Relaxed structures from a DFT study of the reaction Cu(Me-amd)* → Cu(CH3NC(CH3)NCH2)* + H* on Al-terminated θ-CuAl2(001) precovered with 21.9 Cu per nm²

They can include metastable forms and reference structures, such as a clean host or a free molecule. Learned potentials proposed many of the starting structures, and made any amorphous part.

A slab (Al64Cu56), relaxed in rev-vdW-DF2 with the first 48 atoms held:
120
Lattice="12.0884 0 0 0 12.0884 0 0 0 27.5" pbc="T T F"
Al 3.979 0.957 6
Al 10.023 0.957 6
Al 0.957 2.065 6
Al 7.001 2.065 6
Al 5.088 3.979 6
Al 11.132 3.979 6
Al 2.065 5.088 6
Al 8.11 5.088 6
Al 3.979 7.001 6
Al 10.023 7.001 6
Al 0.957 8.11 6
Al 7.001 8.11 6
Al 5.088 10.023 6
Al 11.132 10.023 6
Al 2.065 11.132 6
Al 8.11 11.132 6
Cu 0 0 7.218
Cu 6.044 0 7.218
Cu 3.022 3.022 7.218
Cu 9.066 3.022 7.218
Cu 0 6.044 7.218
Cu 6.044 6.044 7.218
Cu 3.022 9.066 7.218
Cu 9.066 9.066 7.218
Al 2.065 0.957 8.435
Al 8.11 0.957 8.435
Al 5.088 2.065 8.435
Al 11.132 2.065 8.435
Al 0.957 3.979 8.435
Al 7.001 3.979 8.435
Al 3.979 5.088 8.435
Al 10.023 5.088 8.435
Al 2.065 7.001 8.435
Al 8.11 7.001 8.435
Al 5.088 8.11 8.435
Al 11.132 8.11 8.435
Al 0.957 10.023 8.435
Al 7.001 10.023 8.435
Al 3.979 11.132 8.435
Al 10.023 11.132 8.435
Cu 0 0 9.653
Cu 6.044 0 9.653
Cu 3.022 3.022 9.653
Cu 9.066 3.022 9.653
Cu 0 6.044 9.653
Cu 6.044 6.044 9.653
Cu 3.022 9.066 9.653
Cu 9.066 9.066 9.653
Al 5.159 10.01 10.726
Al 0.932 2.083 10.803
Al 7.015 2.079 10.847
Al 5.096 3.947 10.833
Al 11.162 3.973 10.832
Al 8.097 5.048 10.763
Al 2.075 5.101 10.836
Al 3.961 7.001 10.787
Al 11.157 9.987 10.807
Al 8.144 11.126 10.76
Al 4.013 0.991 10.885
Al 10.034 0.952 10.853
Al 10.073 7.024 10.908
Al 1.104 8.038 10.856
Al 7.045 8.05 10.94
Al 2.083 11.167 10.857
Cu 6.086 0.036 12.099
Cu 9.126 3.01 12.08
Cu 3.057 3.071 12.068
Cu 5.943 5.928 12.087
Cu 0.05 5.977 12.07
Cu 3.18 9.209 12.12
Cu 12.028 12.059 12.1
Cu 9.107 9.031 12.156
Cu 8.244 6.51 12.717
Cu 11.615 8.364 12.704
Al 1.921 1.154 13.139
Al 10.148 4.972 13.234
Cu 2.065 7.037 13.16
Cu 5.561 9.851 13.186
Al 11.116 2.012 13.344
Al 1.044 4.058 13.298
Al 8.046 1.281 13.359
Al 5.166 2.156 13.35
Al 3.926 4.998 13.377
Al 4.627 7.608 13.352
Al 1.212 10.081 13.381
Al 3.822 11.461 13.376
Al 7.159 4.129 13.484
Al 7.84 10.727 13.459
Al 10.475 10.677 13.634
Al 7.211 8.275 14.08
Al 9.82 7.584 14.235
Cu 6.127 0.061 14.583
Cu 3.067 2.976 14.594
Cu 11.949 6.33 14.558
Cu 0.223 12.082 14.59
Cu 9.168 3.11 14.719
Cu 6.105 6.128 14.667
Cu 3.187 9.062 14.674
Cu 11.712 9.001 15.125
Cu 11.456 3.928 15.168
Cu 2.571 0.341 15.349
Cu 0.941 2.211 15.309
Cu 6.957 2.259 15.382
Cu 5.131 3.978 15.38
Cu 3.668 6.469 15.366
Cu 8.687 12.042 15.377
Cu 1.751 4.963 15.474
Cu 9.678 5.464 15.647
Cu 10.647 1.44 15.746
Cu 5.325 8.315 15.734
Cu 9.139 9.489 15.685
Cu 4.631 1.489 15.8
Cu 6.848 10.175 15.8
Cu 4.413 10.839 15.811
Al 1.531 7.6 15.881
Cu 1.494 10.293 15.929
Cu 7.484 4.628 15.976
Cu 7.977 7.197 16.117
Cu 10.896 11.073 16.216
Cu 10.532 7.521 16.567
